chemisorbed O on 1 ML of Pt on Os-covered Ir(111) strained by +3% by PET-MAD (a learned potential) → O chemisorption energy at 1/4 ML -1.81 eV, differential adsorption energy of oxygen on going from 1/4 to 1/2 monolayer -1.11 eV, adsorption energy of oxygen on increasing the coverage from 1/2 to 1 ML -0.16 eV, ν⊥(O) at 1/4 ML 407 cm^-1
chemisorbed O on 1 ML of Re on Ir-covered W(110) strained by +5% by PET-MAD (a learned potential) → O chemisorption energy at 1/4 ML -5.63 eV, differential adsorption energy of oxygen on going from 1/4 to 1/2 monolayer -4.40 eV, adsorption energy of oxygen on increasing the coverage from 1/2 to 1 ML -3.99 eV, ν⊥(O) at 1/4 ML 412 cm^-1